* chlorinated monoclinic HfO2(-111), with 9.2 Cl per nm², reaction Hf* + 4 Cl* + 4 H2O(g) → Hf vacancy + Hf(OH)4(g) + 4 HCl(g) at a top Hf atom (originally bonded to 4 O and 3 Cl), 1.31 nm² cell: ωB97M-V//r2SCAN+rVV10 (remark: r2SCAN+rVV10 missed its lab check on which materials etch; includes the strain of a crowded layer; may include a rearrangement of the surface) overall reaction energy per atom removed 3.14 eV
* low-density non-crystalline InGaZnO4 (mass density 5.24 g/cm³), In atom (neighbours O at 2.01, 2.03, 2.05 and 2.12 Å; nearest metal In at 3.07 Å; 2.57 Å from the defect) at an O vacancy with one H 3.9 Å away (charge 0; as H on metal; the missing O was bonded to 1 In, 2 Ga and 1 Zn; the metals nearest to the vacant site are In at 2.0 Å, Zn at 2.3 Å, Zn at 2.4 Å, In at 2.6 Å and Zn at 3.5 Å): r²SCAN (remark: a learned potential made the glass; it may ionize in a larger cell; this form is never the stable one in HSE06) net s spin on the atom (in its PAW sphere) 0.014 electrons, net p spin on the atom (in its PAW sphere) 0.004 electrons, net d spin on the atom (in its PAW sphere) 0.001 electrons
* c(4×4)β reconstruction of clean AlAs(001), reaction AsH3(g) → AsH2* + H* (dissociative adsorption) at the two atoms of one dimer (bare As and bare As), middle dimer in the block, 1.28 nm² in-plane cell: RPBE//r2SCAN+rVV10 (remark: not checked against measurements) adsorption energy before reaction (negative if bound) 0.16 eV
* wurtzite gallium nitride, complex of a gallium self-interstitial and phosphorus on the nitrogen site, charge +3, Cs symmetry, local vibrational mode: the 2nd highest of 3, in a phonon gap: PBEsol at r2SCAN's lattice (remark: its lab check passed, but had no case like this) harmonic wavenumber 427 cm-1
* HfSiO4 (I41/amd), La on Hf's site next to La on Hf's site, charge 0, spin 1, about C1 symmetry, nucleus: La with 8 O at 2.27 to 2.52 Å, part of the defect, 6.05 Å from the atom with the most spin: PBEsol on HSE06 geometries (remark: the defect's images may have set the spin's place) net spin on the atom (in its Voronoi cell) 0.018 electrons
* amorphous Ga-Zn mixed oxide with a molar Ga-to-Zn ratio of 1:2, Ga atom (bonded to 4 O; 3.85 Å from the defect) at interstitial H (charge -1; as H on metal; nearest metals Zn at 1.6 Å, Ga at 2.9 Å, Zn at 3.0 Å, Zn at 3.2 Å and Ga at 3.4 Å): HSE06 on r2SCAN geometries (remark: such values missed their lab check; a learned potential made the glass; usually not the lowest form at this charge) quadrupole coupling C_Q of ⁷¹Ga -19.0 MHz
* amorphous ZnSnO3 network, one H2 molecule, static, min.-energy site, 1 cell, d(center–nearest atom) = 2.42 Å in pristine glass, min. contact d(H···O) = 2.18 Å: r2SCAN+rVV10 (remark: a learned potential made the glass; for the intact gas, which may also react with the glass) Bader charge of the molecule -0.01 e, bond length in the molecule 0.750 Å, largest displacement of an atom of the glass 0.42 Å, strain energy of the glass 0.05 eV
* bare (111)-oriented iridium surface, ordered monolayer of the thiol C6H6S (R-SH → RS* + ½ H2, R = phenyl), packing density 5.24 molecules/nm², 2 per supercell: rev-vdW-DF2 (remark: this kind of calculation missed its lab check; such tilts were far too large) mean tilt of the tails from the surface normal 19 degrees
* oxygen-vacancy–nitrogen complex near the interface of an amorphous HfO2 film on amorphous In2O3, 2.0 Å from interface 1 on the amorphous HfO2 side: HISS (remark: one site in one model; a lower state of another sort isn't counted; a lower structure may be missing; the defect moves or rebonds away from this site; includes a wider rearrangement of the stack; not checked against measurements) passivation reaction energy (negative if exothermic) exchanging atoms with N2 molecules (Fermi level at mid-gap of amorphous In2O3) 0.01 eV, passivation reaction energy (negative if exothermic) from NH3, releasing 3/2 H2 (Fermi level at mid-gap of amorphous In2O3) 1.23 eV
* polar Pca2₁ ZrO2 with cation-site La and anion-site H fractions of 6.25% and 3.12% respectively, σ = 0, Zr30La2O62H2 SQS (one configuration), homogeneous P reversal through P4_2/nmc: LDA (remark: not checked against measurements) switching barrier 46.9 meV per formula unit, energy of the reversed state relative to the start, with the dopants left in place 34.8 meV per formula unit, spontaneous polarization (half the charge switched along c) 49.4 μC/cm²
* amorphous In-Ga mixed oxide with a molar In-to-Ga ratio of 1:5, O atom (bonded to 3 Ga at 1.87 to 1.97 Å), non-defective cell, melt-quench realization 7: r2SCAN with semicore states (remark: such values missed their lab check; a learned potential made the glass) quadrupole coupling C_Q of ¹⁷O 4.48 MHz
* amorphous Ga-Zn mixed oxide with a molar Ga-to-Zn ratio of 1:1, Ga atom (bonded to 4 O at 1.81 to 1.87 Å), non-defective cell, melt-quench realization 3: r2SCAN with semicore states (remark: such values missed their lab check; a learned potential made the glass) quadrupole coupling C_Q of ⁷¹Ga 15.9 MHz
* anatase TiO2 (I41/amd), Y on Ti's site next to Y on Ti's site, charge -1, spin 1/2, about C1 symmetry, nucleus: Ti with 6 O at 1.80 to 2.25 Å, 2.25 Å from the atom with the most spin: r2SCAN on HSE06 geometries (remark: in a test radical the isotropic part was over 25% off the all-electron value) isotropic ⁴⁷Ti hyperfine coupling a 2.47 MHz, axial ⁴⁷Ti hyperfine coupling b (A∥ = a + 2b) -0.11 MHz
* molybdenum (Im-3m), ordered alloy formed by replacing 1 out of every 16 Mo atoms with Os, Mo15Os (Pm-3m), neutral cell, [100] uniaxial tension with lateral and shear stresses relaxed: r²SCAN transverse strain (perpendicular to the load and to [010], at 12.5% tensile strain) -3.5 %, transverse strain (perpendicular to the load and to [010], at 13.8% tensile strain) -4.0 %, transverse strain (perpendicular to the load and to [010], at 15% tensile strain) -4.6 %
* amorphous Ga-Zn oxide (Ga:Zn = 2:1), O atom (bonded to 2 Ga and 1 Zn; 3.13 Å from the defect) at interstitial H (charge -1; as a hydroxyl; nearest metals Ga at 2.3 Å, Zn at 2.5 Å, Ga at 2.7 Å, Zn at 2.8 Å and Ga at 2.9 Å): r²SCAN (remark: not checked against measurements; a learned potential made the glass; metals trap two of the electrons; without the cell's charged background, about 0.2 eV higher per unit of positive charge; with the core hole its sign may differ) initial-state O 1s binding-energy shift (relative to its element's mean in the defect-free film) 0.22 eV, initial-state O 1s binding-energy shift (relative to the same atom without the defect) 0.59 eV
* scission of surface-bound CC(O)CHC(O)O into surface-bound OC(O)CHCO and a carbon adatom on Pt(111): harmonic transition-state theory on RPBE//rev-vdW-DF2 log10 of the forward rate constant in s⁻¹ (200 °C) 8.3, log10 of the forward rate constant in s⁻¹ (300 °C) 9.2, log10 of the forward rate constant in s⁻¹ (400 °C) 9.8, log10 of the backward rate constant in s⁻¹ (300 °C, per site at unit coverages) 3.2
* beryllium-doped AlSb (F-43m) with a dopant concentration of 5.4×10²⁰ atoms/cm³ (3.12% of the aluminum replaced), neutral dopants in a periodic supercell, lattice constants fixed at the undoped r2SCAN+rVV10 values, without SOC: r²SCAN (remark: not checked against measurements) dopant scattering potential for holes (rms matrix element times cell volume, between states 0.51 Å⁻¹ apart and 0.21 eV from the band edge) 31 eV Å³
* reaction Mo((CH3)3CN)2(N(CH3)2)2* → Mo((CH3)3CN)(N(CH3)2)2* + (CH3)3CN* on Si-terminated Mo5Si3(110): harmonic transition-state theory on rev-vdW-DF2 (remark: this method missed its lab check on barriers) log10 of the forward rate constant in s⁻¹ (200 °C) 1.4, log10 of the forward rate constant in s⁻¹ (300 °C) 3.1, log10 of the forward rate constant in s⁻¹ (400 °C) 4.2, log10 of the backward rate constant in s⁻¹ (300 °C, per site at unit coverages) -10.7, log10 of the reaction probability per collision from the gas (300 °C) -0.7
* HF/H3O⁺ cleavage of the Si–H bond of the silicon model cluster Si(SiH3)(OH)2–H in water, 3 additional explicit water molecules, 1 M preassociated etchant, associative pathway: ωB97M-V/C-PCM//B3LYP-D4 (remark: this method missed its lab check) Gibbs energy of the reactant complex relative to the separated reactants (25 °C) 20.3 kJ/mol, Gibbs energy of the first transition state relative to the separated reactants (Si-F forms and 3 H transfers, 25 °C) 54.4 kJ/mol, Gibbs energy of the intermediate relative to the separated reactants (adduct, 25 °C) 5.9 kJ/mol, Gibbs energy of the second transition state relative to the separated reactants (Si-H breaks and 2 H transfers, 25 °C) 74.8 kJ/mol, Gibbs energy of the product complex relative to the separated reactants (25 °C) -93.1 kJ/mol
* Nb4N3 (I4/mmm), germanium on the nitrogen site, most favorable crystallographically distinct site, rich conditions limited only by the pure elements or spontaneous vacancies, no other intermetallics or compounds included: r²SCAN (remark: not checked against measurements) solution energy (Nb-rich, Ge from bulk Ge) 3.45 eV, solution energy (N-rich, Ge from bulk Ge) 5.62 eV
* niobium nitride (P-6m2), rhenium diffusion via vacancies, substitutional on the Nb site, paired with V_Nb: r²SCAN Bader charge of Re (in the lowest state) 1.13 e, magnetic moment of Re (in the lowest state) 0 μB, relaxation volume (in the lowest state) -7.2 Å³, shortest Re-N distance (in the lowest state) 2.18 Å
* FeF3(01-12) at its fivefold site, reaction Fe* + 3 F* + 2 Sn(acac)2(g) → Fe vacancy + FeF(acac)2(g) + 2 SnF(acac)(g) at a top Fe atom (originally bonded to 5 F), surface area of 1.33 nm² per cell: rev-vdW-DF2//r2SCAN+rVV10 (remark: r2SCAN+rVV10 missed its lab check on which materials etch) overall reaction energy per atom removed 2.40 eV
* amorphous Ta2O5 with a surface OH density of 4.7 nm⁻², N atom (in C9H24N3Zr; bonded to 2 C and Zr; N-C 1.45 Å, N-Zr 2.03 Å; one of 2 alike) of the adsorbed product of the step O-H* + Zr(NEtMe)4 → O-Zr(NEtMe)3* + HNEtMe, adsorbed at an areal density of 0.79/nm²: r2SCAN on r2SCAN+rVV10 geometries (remark: one small patch, and a learned potential made the glass; the surface is metastable, as it has a lower form; the product may have lower forms) Bader charge of N (ground state) -1.29 e, Bader charge of N (with the core hole, counting its charge) -1.20 e, adsorbate's gain of Bader electrons with the core hole (which overstates the charge transfer) 0.12
* WCl5/fluorinated w-ZnO(10-10) (11.9 F nm⁻²), coverage 0.75 per nm², reacted: split into WOCl4 (with O from the surface, on Zn) and Cl (on Zn), 1 W-Cl bond opened: r2SCAN+rVV10 (remark: not checked against measurements; the surface is metastable, as it has a lower form; other products may be lower) reactive adsorption energy from the gas (negative if exothermic) -2.42 eV
* interstitial O defect in the near-interface region of an amorphous HfO2/monolayer WS2 stack, 0.1 Å into the monolayer WS2 from interface 1, bonded to 1 S at charge 0, bonded to 1 H + 1 Hf at charge -2: HSE06+D3(BJ) (remark: one site in one model; the defect moves or rebonds away from this site; this method missed its lab check) transition level above valence band of monolayer WS2 (0/-2) 1.07 eV, transition level below conduction band of monolayer WS2 (0/-2) 1.00 eV, transition level above valence band of amorphous HfO2 (0/-2) 2.32 eV, transition level below conduction band of amorphous HfO2 (0/-2) 3.23 eV
* homogeneous gas-phase protolytic reaction between Ti(OH)3Cl and H2O producing Ti(OH)4 and HCl: ωB97X-D3(BJ) Ti-O distance (new bond in the first product) 1.80 Å, Ti-O Mayer bond order (new bond in the first product) 1.05, Hirshfeld charge on the Ti in the first product 0.70 e, H-Cl distance (new bond in the second product) 1.28 Å, H-Cl Mayer bond order (new bond in the second product) 0.99
* pentatitanium trisilicide (P63/mcm), boron diffusing interstitially: r2SCAN+rVV10 on rescaled r2SCAN geometries (remark: not checked against measurements) migration barrier for diffusion in three dimensions (without zero-point energy) 3.35 eV, migration barrier for diffusion in three dimensions (with zero-point energy from r2SCAN) 3.31 eV
* amorphous multicomponent oxide with In, Ga and Zn cations in a mole ratio of 3:2:1, Ga atom (bonded to 5 O at 1.87 to 1.99 Å), non-defective cell, melt-quench realization 8: LAK on r2SCAN geometries (remark: such values missed their lab check; a learned potential made the glass) quadrupole coupling C_Q of ⁷¹Ga -14.0 MHz
* monoclinic zirconium dioxide (P21/c), complex of tantalum on the zirconium site and lanthanum on the zirconium site, charge +1, spin 1/2, about C1 symmetry, nucleus: Ta with 7 O at 1.90 to 2.33 Å, part of the defect, 2.12 Å from the atom with the most spin: PBEsol on HSE06 geometries (remark: a lower, rearranged state exists) net spin on the atom (in its Voronoi cell) -0.014 electrons
* single interstitial V atom in a-Si3N4, cell average, taking the minimum-energy configuration from each cell: DD-PBE0 on r2SCAN geometries (remark: not checked against measurements; a learned potential made the glass; the guest binds to a flaw of the glass in some cells; charge or spin leaves the guest in some cells; inside a band) transition level above valence band (+4/+3) -0.18 eV
* amorphous form of In2O3, O atom (bonded to 4 In at 2.13 to 2.30 Å), non-defective cell, melt-quench realization 6: r2SCAN with semicore states (remark: such values missed their lab check; a learned potential made the glass) quadrupole coupling C_Q of ¹⁷O 2.69 MHz
* amorphous multicomponent oxide with In, Ga and Zn cations in a mole ratio of 2:3:1, O atom (bonded to 1 In and 2 Ga; 3.07 Å from the defect) at interstitial H (charge +1; as a hydroxyl; nearest metals Ga at 2.5 Å, In at 2.7 Å, In at 2.9 Å, Zn at 3.1 Å and Ga at 3.1 Å): r²SCAN (remark: not checked against measurements; a learned potential made the glass; without the cell's charged background, about 0.2 eV higher per unit of positive charge; with the core hole its sign may differ) initial-state O 1s binding-energy shift (relative to its element's mean in the defect-free film) 0.26 eV, initial-state O 1s binding-energy shift (relative to the same atom without the defect) -0.01 eV